crystal, space group, method, remark, mixing energy relative to LaTi2Rh2 and LaTi2Pd2 in the I4/mmm structure [meV/atom]
intermetallic LaTi2PdRh, Fmm2, TPSS, doubtful: it includes the strain energy of another functional's geometry, -13.75